Calculations on *MoH$_{2}$ → *MoH + *H over Mo(321) with optB88-vdW//rev-vdW-DF2 (remark: this method puts whole depositions too far uphill) yield an energy of reaction with all species adsorbed separately of -0.15 eV. With r²SCAN+rVV10, we obtain for the reaction C5H5* → C5H4* + H* (ligand's decomposition on a metal; following CpH → C5H5* + H) on bare Ru(0001) (1.01 nm² cell) (remark: not checked against measurements) an E$_{rxn}$ of 0.32 eV. With r²SCAN+rVV10, we obtain for the reaction Si-O + H2O → Si-OH + H-O of one molecule with one Si-O bond in vitreous SiO$_{2}$ (site selected for a low-lying product state, Si–O distance 1.65 Å, first shell of 4 O for the attacked Si and 2 Si for the leaving O, Si–O–Si = 157°) (remark: this method missed its lab check on reaction energies; a learned potential made the glass) a Δ$_{r}$E relative to the infinitely separated molecule and glass, negative if exoergic of -0.89 eV. Calculations on the elementary step H$_{2}$O$_{2}$* + Cl* → OOH* + HCl* on Rh(111) with r²SCAN+rVV10//rev-vdW-DF2 (remark: not checked against measurements; a bond is so stretched that an adsorbate may be little more than its pieces; the slab's lower magnetic state isn't used) yield an energy of reaction with all species adsorbed separately of 1.48 eV.